Relaxed structures from a DFT study of Al on Zn's site at the threading edge (a-type) dislocation in ZnO (P63mc)

They can include metastable forms and reference structures, such as a clean host or a free molecule. Learned potentials proposed many of the starting structures, and made any amorphous part.

The defect in the dipole's cell (AlO340Zn339, charge -1), relaxed in r2SCAN:
680
Lattice="27.3351 0 0 1.646 28.0585 -0.0001 0 0 10.4225" pbc="T T T"
Zn 19.771 11.304 -0.001
Zn 22.877 11.298 0.004
Zn 21.32 14.126 0.012
Zn 24.375 14.239 0.012
Zn 19.808 17.004 0.018
Zn 25.784 17.321 0.022
Zn 1.449 17.561 0.001
Zn 4.525 17.712 0
Zn 18.572 20.185 0.007
Zn 27.065 20.348 0.017
Zn 2.855 20.481 0
Zn 21.258 22.703 0.026
Zn 17.758 22.947 0.005
Zn 24.798 22.9 0.024
Zn 21.342 19.75 0.099
O 3.351 8.876 1.949
O 9.125 9.225 1.935
O 6.187 9.264 1.929
O 4.568 11.996 1.944
O 10.746 11.97 1.945
O 7.669 12.118 1.948
O 22.812 17.038 1.931
O 21.353 19.97 1.944
O 24.068 20.151 1.939
O 19.637 0.171 1.981
O 23.015 0.194 1.979
O 16.258 0.253 1.979
O 26.447 0.326 1.976
O 12.83 0.443 1.978
O 2.568 0.513 1.977
O 9.4 0.633 1.982
O 6.001 0.658 1.981
O 17.963 2.923 1.974
O 21.327 2.892 1.974
O 24.707 2.942 1.973
O 14.579 3.036 1.974
O 0.796 3.079 1.973
O 11.146 3.243 1.978
O 4.253 3.288 1.979
O 7.7 3.456 1.993
O 19.668 5.643 1.97
O 22.995 5.645 1.97
O 16.338 5.715 1.969
O 26.344 5.724 1.969
O 2.405 5.89 1.967
O 12.972 5.862 1.968
O 9.529 6.146 1.98
O 5.873 6.198 1.982
O 21.327 8.448 1.967
O 18.149 8.5 1.964
O 24.508 8.498 1.966
O 15.015 8.64 1.959
O 27.647 8.647 1.96
O 11.972 8.85 1.95
O 19.776 11.317 1.963
O 22.873 11.312 1.967
O 16.708 11.459 1.96
O 25.942 11.457 1.964
O 1.619 11.694 1.957
O 13.695 11.685 1.954
O 21.323 14.148 1.966
O 18.284 14.267 1.957
O 24.36 14.261 1.971
O 15.29 14.523 1.955
O 27.354 14.516 1.963
O 3.011 14.772 1.957
O 12.298 14.759 1.953
O 6.096 14.92 1.957
O 9.229 14.915 1.956
O 19.838 17.049 1.963
O 25.761 17.335 1.984
O 16.877 17.358 1.952
O 1.435 17.568 1.965
O 13.867 17.569 1.958
O 4.519 17.715 1.963
O 10.793 17.712 1.96
O 7.658 17.763 1.962
O 18.568 20.196 1.962
O 27.065 20.346 1.976
O 15.554 20.365 1.958
O 2.856 20.475 1.965
O 6.048 20.546 1.964
O 9.255 20.549 1.963
O 12.436 20.485 1.96
O 21.276 22.723 2.024
O 17.771 22.929 1.991
O 24.778 22.872 2.006
O 14.348 23.135 1.974
O 28.24 23.087 1.979
O 4.295 23.226 1.973
O 7.647 23.282 1.971
O 10.988 23.251 1.971
O 19.595 25.522 1.991
O 22.967 25.495 1.991
O 26.405 25.635 1.983
O 16.157 25.714 1.981
O 2.527 25.825 1.977
O 12.731 25.906 1.977
O 5.95 25.963 1.976
O 9.34 25.991 1.976
Zn 16.245 2.138 2.592
Zn 19.637 2.052 2.594
Zn 23.027 2.076 2.593
Zn 26.45 2.209 2.592
Zn 12.817 2.33 2.591
Zn 2.57 2.399 2.592
Zn 9.379 2.529 2.592
Zn 6.011 2.553 2.593
Zn 17.986 4.794 2.594
Zn 21.331 4.763 2.595
Zn 24.686 4.815 2.594
Zn 14.623 4.91 2.591
Zn 0.742 4.952 2.591
Zn 11.2 5.116 2.592
Zn 4.193 5.161 2.594
Zn 7.697 5.36 2.597
Zn 19.722 7.504 2.601
Zn 22.932 7.506 2.602
Zn 16.538 7.57 2.598
Zn 26.125 7.577 2.599
Zn 1.917 7.706 2.594
Zn 13.416 7.688 2.593
Zn 4.928 7.899 2.59
Zn 10.396 7.868 2.591
Zn 21.322 10.299 2.607
Zn 24.457 10.348 2.607
Zn 18.193 10.351 2.603
Zn 15.118 10.492 2.596
Zn 27.536 10.497 2.6
Zn 3.212 10.722 2.587
Zn 12.11 10.7 2.586
Zn 6.152 11.087 2.6
Zn 9.165 11.054 2.602
Zn 19.759 13.158 2.605
Zn 22.878 13.15 2.61
Zn 16.693 13.307 2.595
Zn 25.952 13.301 2.605
Zn 1.615 13.546 2.594
Zn 13.702 13.54 2.589
Zn 4.603 13.834 2.6
Zn 10.712 13.81 2.598
Zn 7.662 13.952 2.606
Zn 21.32 15.971 2.621
Zn 18.239 16.107 2.594
Zn 24.389 16.093 2.619
Zn 15.287 16.38 2.591
Zn 27.365 16.367 2.603
Zn 3.031 16.621 2.602
Zn 12.28 16.61 2.596
Zn 6.105 16.768 2.604
Zn 9.211 16.763 2.603
Zn 22.778 18.845 2.611
Zn 19.872 18.886 2.583
Zn 16.99 19.214 2.595
Zn 25.638 19.192 2.615
Zn 1.339 19.425 2.603
Zn 13.956 19.428 2.592
Zn 4.473 19.574 2.598
Zn 7.653 19.623 2.598
Zn 10.829 19.571 2.595
Zn 23.058 21.821 2.556
Zn 19.465 21.904 2.562
Zn 16.01 22.194 2.573
Zn 26.562 22.17 2.578
Zn 2.633 22.334 2.586
Zn 12.642 22.344 2.584
Zn 5.984 22.413 2.59
Zn 9.311 22.416 2.59
Zn 21.275 24.62 2.602
Zn 17.829 24.808 2.591
Zn 24.717 24.755 2.596
Zn 14.398 25.011 2.589
Zn 28.18 24.964 2.591
Zn 4.271 25.103 2.591
Zn 11.015 25.126 2.592
Zn 7.651 25.156 2.593
Zn 19.575 27.416 2.594
Zn 22.975 27.388 2.595
Zn 26.407 27.523 2.592
Zn 16.146 27.603 2.591
Zn 2.529 27.71 2.591
Zn 5.962 27.848 2.592
Zn 12.719 27.793 2.591
Zn 9.341 27.874 2.594
Zn 7.644 8.367 2.766
O 4.909 7.901 4.545
O 10.403 7.867 4.549
O 6.17 11.042 4.547
O 19.838 18.849 4.533
O 19.638 2.067 4.583
O 23.027 2.095 4.582
O 16.246 2.154 4.582
O 26.449 2.235 4.58
O 12.817 2.349 4.582
O 2.57 2.422 4.582
O 9.383 2.532 4.588
O 6.007 2.556 4.588
O 17.989 4.809 4.576
O 21.331 4.779 4.576
O 24.684 4.834 4.575
O 14.627 4.926 4.575
O 0.739 4.973 4.574
O 11.198 5.133 4.582
O 4.197 5.181 4.582
O 7.701 5.323 4.599
O 19.724 7.512 4.569
O 22.93 7.516 4.57
O 16.542 7.574 4.565
O 26.12 7.586 4.565
O 1.909 7.711 4.556
O 13.42 7.69 4.557
O 7.633 8.06 4.604
O 18.192 10.35 4.567
O 21.323 10.302 4.572
O 24.458 10.349 4.571
O 15.113 10.484 4.562
O 27.538 10.494 4.565
O 3.216 10.725 4.554
O 12.101 10.697 4.555
O 9.144 11.002 4.551
O 22.882 13.148 4.572
O 19.758 13.154 4.568
O 16.683 13.294 4.56
O 25.958 13.296 4.571
O 1.623 13.54 4.564
O 13.689 13.528 4.559
O 4.617 13.814 4.559
O 10.695 13.787 4.558
O 7.66 13.928 4.559
O 21.328 15.967 4.583
O 18.231 16.087 4.554
O 24.387 16.088 4.585
O 15.28 16.365 4.562
O 27.36 16.361 4.572
O 3.035 16.607 4.569
O 12.269 16.594 4.564
O 9.206 16.748 4.566
O 6.106 16.754 4.567
O 22.776 18.826 4.552
O 16.989 19.2 4.567
O 25.621 19.191 4.591
O 1.331 19.411 4.578
O 13.954 19.413 4.567
O 4.47 19.564 4.572
O 7.651 19.615 4.571
O 10.826 19.56 4.569
O 23.104 21.833 4.627
O 19.451 21.9 4.606
O 16 22.192 4.582
O 26.579 22.171 4.589
O 2.636 22.336 4.58
O 12.638 22.343 4.576
O 5.984 22.415 4.577
O 9.31 22.418 4.576
O 21.276 24.594 4.618
O 17.827 24.816 4.592
O 24.723 24.765 4.6
O 14.397 25.024 4.582
O 28.182 24.982 4.584
O 4.271 25.118 4.581
O 11.014 25.137 4.58
O 7.651 25.168 4.58
O 19.576 27.422 4.592
O 22.975 27.394 4.593
O 26.408 27.545 4.585
O 16.146 27.62 4.585
O 2.529 27.734 4.582
O 12.719 27.807 4.583
O 5.96 27.864 4.583
O 9.34 27.886 4.584
Zn 5.927 6.242 5.143
Zn 19.635 0.186 5.202
Zn 23.014 0.212 5.2
Zn 16.257 0.269 5.198
Zn 26.449 0.354 5.197
Zn 2.571 0.54 5.196
Zn 12.828 0.464 5.195
Zn 9.401 0.644 5.196
Zn 6.001 0.671 5.197
Zn 17.962 2.934 5.197
Zn 21.326 2.904 5.198
Zn 24.707 2.959 5.195
Zn 0.8 3.101 5.191
Zn 14.576 3.051 5.192
Zn 4.26 3.312 5.189
Zn 11.142 3.26 5.189
Zn 7.699 3.438 5.192
Zn 19.666 5.644 5.195
Zn 22.996 5.648 5.194
Zn 16.332 5.715 5.187
Zn 26.351 5.727 5.185
Zn 2.427 5.895 5.167
Zn 12.956 5.863 5.171
Zn 9.49 6.168 5.15
Zn 21.326 8.438 5.204
Zn 18.147 8.488 5.202
Zn 24.509 8.486 5.203
Zn 15.015 8.624 5.196
Zn 27.645 8.632 5.198
Zn 11.978 8.838 5.191
Zn 3.34 8.869 5.191
Zn 6.195 9.223 5.199
Zn 9.105 9.175 5.204
Zn 19.77 11.301 5.212
Zn 22.876 11.294 5.215
Zn 16.696 11.441 5.203
Zn 25.951 11.439 5.209
Zn 1.625 11.681 5.199
Zn 13.688 11.669 5.195
Zn 10.732 11.944 5.196
Zn 4.582 11.974 5.197
Zn 7.669 12.099 5.206
Zn 21.319 14.117 5.217
Zn 18.263 14.244 5.207
Zn 24.373 14.233 5.213
Zn 15.272 14.508 5.196
Zn 27.372 14.504 5.206
Zn 12.283 14.743 5.2
Zn 3.027 14.757 5.204
Zn 6.102 14.91 5.207
Zn 9.224 14.904 5.206
Zn 19.801 17.019 5.198
Zn 22.821 17.015 5.235
Zn 16.858 17.347 5.2
Zn 25.783 17.334 5.204
Zn 1.449 17.559 5.214
Zn 13.854 17.56 5.202
Zn 4.526 17.712 5.21
Zn 10.788 17.708 5.208
Zn 7.659 17.761 5.209
Zn 18.549 20.191 5.196
Zn 24.057 20.16 5.224
Zn 15.543 20.37 5.202
Zn 27.076 20.36 5.208
Zn 2.86 20.484 5.209
Zn 12.434 20.489 5.205
Zn 6.048 20.554 5.208
Zn 9.255 20.556 5.207
Zn 21.269 22.703 5.217
Zn 17.763 22.947 5.205
Zn 24.797 22.898 5.198
Zn 28.247 23.115 5.205
Zn 4.296 23.247 5.202
Zn 14.347 23.153 5.199
Zn 7.648 23.298 5.202
Zn 10.99 23.267 5.201
Zn 19.592 25.532 5.206
Zn 22.965 25.506 5.21
Zn 16.154 25.735 5.199
Zn 26.411 25.664 5.202
Zn 2.531 25.855 5.2
Zn 12.73 25.925 5.198
Zn 5.952 25.985 5.199
Zn 9.341 26.008 5.199
Zn 21.297 19.77 5.319
O 9.126 9.225 7.147
O 6.187 9.264 7.141
O 19.826 17.023 7.15
O 16.262 0.248 7.191
O 19.639 0.162 7.193
O 23.012 0.184 7.191
O 26.445 0.322 7.188
O 12.83 0.443 7.189
O 2.567 0.513 7.188
O 9.4 0.634 7.193
O 6.001 0.659 7.193
O 17.965 2.92 7.186
O 21.327 2.888 7.186
O 24.705 2.939 7.185
O 14.58 3.035 7.185
O 0.795 3.078 7.185
O 11.146 3.243 7.19
O 4.253 3.288 7.19
O 7.7 3.456 7.204
O 19.669 5.643 7.182
O 22.994 5.645 7.182
O 16.34 5.715 7.18
O 26.343 5.724 7.18
O 2.404 5.89 7.179
O 12.973 5.862 7.18
O 9.529 6.146 7.192
O 5.872 6.198 7.193
O 21.328 8.45 7.178
O 18.152 8.502 7.176
O 24.507 8.5 7.177
O 15.016 8.639 7.171
O 27.645 8.65 7.173
O 3.35 8.876 7.16
O 11.972 8.85 7.162
O 19.781 11.325 7.176
O 22.873 11.319 7.179
O 16.708 11.455 7.17
O 25.937 11.465 7.176
O 1.617 11.693 7.167
O 13.696 11.685 7.165
O 4.567 11.997 7.155
O 10.747 11.97 7.156
O 7.669 12.119 7.159
O 21.339 14.171 7.174
O 18.285 14.257 7.167
O 24.345 14.284 7.176
O 15.293 14.524 7.167
O 27.351 14.513 7.175
O 3.008 14.773 7.169
O 12.3 14.76 7.165
O 6.095 14.92 7.168
O 9.23 14.915 7.167
O 22.824 17.205 7.227
O 25.771 17.323 7.173
O 16.882 17.362 7.169
O 1.434 17.571 7.179
O 13.869 17.57 7.168
O 4.519 17.716 7.174
O 10.794 17.712 7.171
O 7.658 17.763 7.173
O 21.377 19.748 7.212
O 23.998 20.008 7.232
O 18.583 20.2 7.161
O 27.055 20.349 7.175
O 15.552 20.371 7.167
O 2.856 20.478 7.175
O 6.047 20.546 7.176
O 9.254 20.549 7.175
O 12.436 20.486 7.172
O 21.278 22.662 7.228
O 24.781 22.835 7.199
O 17.761 22.932 7.196
O 14.343 23.138 7.183
O 28.244 23.087 7.189
O 4.297 23.228 7.183
O 7.647 23.282 7.182
O 10.987 23.252 7.182
O 19.598 25.507 7.203
O 22.966 25.469 7.206
O 26.404 25.623 7.194
O 16.155 25.715 7.191
O 2.528 25.825 7.188
O 12.729 25.908 7.188
O 5.95 25.964 7.187
O 9.339 25.991 7.188
Zn 19.638 2.045 7.805
Zn 16.247 2.134 7.803
Zn 23.026 2.07 7.804
Zn 26.449 2.207 7.803
Zn 12.818 2.331 7.802
Zn 2.57 2.399 7.803
Zn 9.379 2.53 7.804
Zn 6.011 2.554 7.804
Zn 17.987 4.792 7.805
Zn 21.331 4.76 7.806
Zn 24.686 4.813 7.805
Zn 14.625 4.909 7.802
Zn 0.741 4.951 7.802
Zn 11.2 5.117 7.804
Zn 4.193 5.161 7.805
Zn 7.697 5.36 7.808
Zn 19.723 7.504 7.812
Zn 22.932 7.506 7.813
Zn 16.54 7.57 7.809
Zn 26.124 7.577 7.811
Zn 1.916 7.707 7.805
Zn 13.417 7.687 7.804
Zn 4.927 7.899 7.801
Zn 10.396 7.868 7.802
Zn 21.324 10.3 7.819
Zn 24.455 10.349 7.818
Zn 18.198 10.355 7.814
Zn 15.119 10.491 7.808
Zn 27.531 10.5 7.811
Zn 3.211 10.722 7.799
Zn 12.11 10.701 7.798
Zn 6.151 11.087 7.811
Zn 9.165 11.054 7.813
Zn 19.773 13.168 7.816
Zn 22.879 13.153 7.827
Zn 16.693 13.302 7.807
Zn 25.94 13.31 7.814
Zn 1.613 13.544 7.806
Zn 13.704 13.541 7.8
Zn 4.601 13.835 7.811
Zn 10.713 13.811 7.809
Zn 7.661 13.953 7.817
Zn 21.32 15.99 7.817
Zn 18.232 16.091 7.807
Zn 24.403 16.103 7.823
Zn 15.287 16.382 7.802
Zn 27.372 16.361 7.816
Zn 3.032 16.622 7.814
Zn 12.281 16.611 7.807
Zn 6.104 16.769 7.815
Zn 9.211 16.763 7.814
Zn 19.775 18.832 7.824
Al 22.76 18.887 7.806
Zn 16.982 19.224 7.802
Zn 25.694 19.16 7.834
Zn 1.341 19.43 7.812
Zn 13.954 19.429 7.805
Zn 4.472 19.575 7.81
Zn 7.653 19.623 7.809
Zn 10.828 19.571 7.807
Zn 19.427 21.921 7.79
Zn 23.094 21.902 7.795
Zn 16 22.2 7.787
Zn 26.581 22.171 7.802
Zn 2.638 22.337 7.799
Zn 12.639 22.345 7.796
Zn 5.985 22.413 7.802
Zn 9.311 22.416 7.802
Zn 21.269 24.589 7.807
Zn 24.724 24.738 7.802
Zn 17.823 24.811 7.804
Zn 14.396 25.014 7.801
Zn 28.183 24.964 7.804
Zn 4.273 25.104 7.803
Zn 11.015 25.127 7.803
Zn 7.651 25.157 7.804
Zn 19.578 27.406 7.805
Zn 22.974 27.371 7.805
Zn 26.405 27.516 7.804
Zn 16.146 27.603 7.802
Zn 2.529 27.71 7.803
Zn 5.962 27.849 7.803
Zn 12.718 27.794 7.802
Zn 9.341 27.874 7.806
Zn 7.644 8.368 7.977
O 22.778 18.817 9.579
O 19.638 2.065 9.793
O 23.027 2.093 9.792
O 16.247 2.154 9.793
O 26.449 2.233 9.791
O 12.818 2.349 9.794
O 2.569 2.421 9.793
O 9.383 2.532 9.799
O 6.007 2.556 9.799
O 17.989 4.809 9.787
O 21.332 4.778 9.787
O 24.684 4.834 9.786
O 14.627 4.926 9.786
O 0.738 4.973 9.785
O 11.198 5.133 9.793
O 4.196 5.181 9.793
O 7.701 5.323 9.81
O 19.724 7.513 9.78
O 22.93 7.517 9.781
O 16.542 7.575 9.776
O 26.119 7.586 9.776
O 1.908 7.711 9.767
O 13.421 7.69 9.768
O 4.909 7.9 9.756
O 10.403 7.867 9.76
O 7.633 8.061 9.815
O 21.324 10.303 9.782
O 18.193 10.351 9.778
O 24.457 10.351 9.782
O 15.114 10.485 9.773
O 27.537 10.495 9.776
O 3.216 10.725 9.765
O 12.102 10.697 9.766
O 6.17 11.042 9.759
O 9.144 11.002 9.763
O 19.762 13.158 9.777
O 22.883 13.154 9.786
O 16.684 13.295 9.772
O 25.955 13.299 9.778
O 1.624 13.539 9.775
O 13.691 13.529 9.77
O 4.617 13.815 9.77
O 10.696 13.788 9.769
O 7.661 13.929 9.77
O 21.321 15.966 9.764
O 18.238 16.089 9.768
O 24.4 16.087 9.774
O 15.285 16.368 9.772
O 27.36 16.361 9.785
O 3.035 16.608 9.779
O 12.272 16.595 9.775
O 9.207 16.748 9.777
O 6.106 16.755 9.778
O 19.857 18.834 9.764
O 17.007 19.205 9.772
O 25.62 19.17 9.797
O 1.324 19.414 9.785
O 13.962 19.413 9.779
O 4.467 19.564 9.783
O 7.651 19.615 9.782
O 10.829 19.56 9.781
O 23.1 21.838 9.818
O 19.441 21.907 9.818
O 15.999 22.192 9.793
O 26.572 22.161 9.806
O 2.634 22.335 9.792
O 12.638 22.343 9.788
O 5.983 22.415 9.789
O 9.31 22.417 9.788
O 21.274 24.588 9.817
O 17.827 24.815 9.804
O 24.723 24.755 9.802
O 14.397 25.023 9.794
O 28.179 24.977 9.796
O 4.269 25.117 9.792
O 11.014 25.136 9.791
O 7.65 25.167 9.791
O 19.577 27.421 9.801
O 22.975 27.39 9.802
O 26.407 27.541 9.795
O 16.146 27.62 9.796
O 2.528 27.732 9.793
O 12.719 27.807 9.795
O 5.96 27.863 9.794
O 9.34 27.886 9.795
Zn 19.636 0.184 10.413
Zn 23.013 0.21 10.41
Zn 16.258 0.268 10.409
Zn 26.447 0.352 10.408
Zn 2.57 0.539 10.407
Zn 12.828 0.463 10.407
Zn 9.4 0.644 10.407
Zn 6.001 0.67 10.408
Zn 17.962 2.934 10.407
Zn 21.327 2.904 10.409
Zn 24.707 2.958 10.405
Zn 0.799 3.1 10.402
Zn 14.577 3.051 10.403
Zn 4.259 3.312 10.4
Zn 11.142 3.26 10.4
Zn 7.699 3.438 10.403
Zn 19.666 5.645 10.406
Zn 22.996 5.648 10.405
Zn 16.333 5.715 10.398
Zn 26.351 5.727 10.396
Zn 2.426 5.895 10.378
Zn 12.956 5.863 10.382
Zn 5.926 6.242 10.354
Zn 9.49 6.168 10.361
Zn 21.326 8.44 10.416
Zn 18.148 8.489 10.412
Zn 24.508 8.488 10.414
Zn 15.015 8.624 10.407
Zn 27.645 8.633 10.408
Zn 11.978 8.839 10.402
Zn 3.34 8.869 10.403
Zn 6.195 9.223 10.41
Zn 9.105 9.176 10.415
Zn 16.697 11.441 10.415
Zn 25.951 11.442 10.419
Zn 1.625 11.681 10.411
Zn 13.688 11.671 10.406
Zn 10.733 11.945 10.407
Zn 4.582 11.975 10.407
Zn 7.67 12.099 10.417
Zn 18.265 14.244 10.419
Zn 15.274 14.51 10.407
Zn 27.372 14.501 10.417
Zn 12.284 14.744 10.411
Zn 3.027 14.758 10.415
Zn 6.102 14.911 10.418
Zn 9.225 14.904 10.417
Zn 22.824 17.003 10.42
Zn 16.863 17.352 10.407
Zn 13.858 17.559 10.415
Zn 10.79 17.708 10.419
Zn 7.659 17.761 10.421
Zn 24.062 20.163 10.419
Zn 15.556 20.366 10.417
Zn 12.439 20.488 10.416
Zn 6.047 20.553 10.419
Zn 9.256 20.556 10.418
Zn 28.244 23.11 10.42
Zn 4.295 23.246 10.415
Zn 14.347 23.152 10.413
Zn 7.647 23.297 10.413
Zn 10.99 23.266 10.412
Zn 19.594 25.53 10.417
Zn 22.963 25.501 10.418
Zn 16.154 25.735 10.412
Zn 26.407 25.661 10.415
Zn 2.529 25.853 10.412
Zn 12.73 25.925 10.41
Zn 5.951 25.984 10.411
Zn 9.34 26.008 10.411
